Q: What does DFT (r2SCAN) give for Al₂La₃O₉Sc [P-3m1]?
A: The elastic constant (C11) is 356 GPa, the elastic constant (C12) is 124 GPa, the elastic constant (C13) is 110 GPa, the elastic constant (C33) is 347 GPa, the elastic constant (C44) is 120 GPa and the elastic constant (C14) is 2.3 GPa.

Task: estimate the DFT (r2SCAN) result for AuZn₅Zr₆ [Immm].
Answer: elastic constant (C11) 189 GPa, elastic constant (C12) 104 GPa, elastic constant (C13) 61.8 GPa, elastic constant (C22) 142 GPa, elastic constant (C23) 105 GPa and elastic constant (C33) 188 GPa

Q: What does DFT (r2SCAN) give for Ga₄PdPtY₂ [Amm2]?
A: The elastic constant (C11) is 158 GPa, the elastic constant (C12) is 105 GPa, the elastic constant (C13) is 55.8 GPa, the elastic constant (C22) is 198 GPa, the elastic constant (C23) is 76.0 GPa and the elastic constant (C33) is 193 GPa.

Q: What does r²SCAN+rVV10 give for S₅SeTa₂W [Cm]?
A: The elastic constant (C44) is 12.4 GPa, the elastic constant (C55) is 13.7 GPa, the elastic constant (C66) is 76.9 GPa, the elastic constant (C15) is -3.4 GPa, the elastic constant (C25) is 3.6 GPa and the elastic constant (C35) is -0.4 GPa.

Q: What does r²SCAN+rVV10 give for Cs₂LiS₄V [Fddd]?
A: The elastic constant (C44) is 5.1 GPa, the elastic constant (C55) is 4.3 GPa and the elastic constant (C66) is 12.3 GPa.

Q: What does DFT (r2SCAN) give for Zr3ZnAl3 [C2/m]?
A: The elastic constant (C44) is 119 GPa, the elastic constant (C55) is 72.4 GPa, the elastic constant (C66) is 81.2 GPa, the elastic constant (C15) is 0.5 GPa, the elastic constant (C25) is 7.9 GPa and the elastic constant (C35) is -3.7 GPa.

Q: What does DFT (r2SCAN) give for Mg₄N₄Ti [P-1]?
A: The elastic constant (C11) is 254 GPa, the elastic constant (C12) is 60.3 GPa, the elastic constant (C13) is 82.8 GPa, the elastic constant (C22) is 266 GPa, the elastic constant (C23) is 64.9 GPa and the elastic constant (C33) is 255 GPa.

Task: estimate the r²SCAN+U result for Co₅Mn₃O₁₆ [Cm].
Answer: elastic constant (C11) 306 GPa, elastic constant (C12) 108 GPa, elastic constant (C13) 92.1 GPa, elastic constant (C22) 316 GPa, elastic constant (C23) 92.5 GPa and elastic constant (C33) 223 GPa